{"compound": "isolated Pt adatom on Cu(110) under 1.5% biaxial compressive strain", "method": "transition-state theory on r2SCAN+rVV10", "remark": "not checked against measurements", "rate per path of hopping in the second easiest direction (25 °C) [s⁻¹]": 2.6e-24, "rate per path of hopping in the second easiest direction (100 °C) [s⁻¹]": 4.5e-17, "rate per path of hopping in the second easiest direction (250 °C) [s⁻¹]": 7.7e-09, "rate per path of hopping in the second easiest direction (400 °C) [s⁻¹]": 0.00028}
{"compound": "one adsorbed Pd atom on the bare (110) surface of GaAs", "method": "transition-state theory on PBEsol with r2SCAN+rVV10's prefactor", "remark": "the same calculation in r2SCAN+rVV10 missed its lab check on barriers; it lies within the top layers, so is no ordinary adatom; the saddle lies beneath the surface", "rate per path of hopping in the second easiest direction (25 °C) [s⁻¹]": 1.6e-05, "rate per path of hopping in the second easiest direction (100 °C) [s⁻¹]": 0.039, "rate per path of hopping in the second easiest direction (250 °C) [s⁻¹]": 290, "rate per path of hopping in the second easiest direction (400 °C) [s⁻¹]": 41000}
{"compound": "single Co atom adsorbed on Al(110)", "method": "transition-state theory on RPBE with r2SCAN+rVV10's prefactor", "remark": "the same calculation in r2SCAN+rVV10 missed its lab check on barriers; the adatom is metastable, as it's lower once it enters or rearranges the surface; the prefactor is assumed, and may be tenfold off", "rate per path of hopping in the second easiest direction (25 °C) [s⁻¹]": 2.1e-12, "rate per path of hopping in the second easiest direction (100 °C) [s⁻¹]": 1.8e-07, "rate per path of hopping in the second easiest direction (250 °C) [s⁻¹]": 0.071, "rate per path of hopping in the second easiest direction (400 °C) [s⁻¹]": 91}